First-principles data

Calculations on CsTlCu2O2 (Pmmn) (elements: Cs and Tl) with r2SCAN+U yield an energy of the cheapest swap of Cs and Tl of 0.54 eV.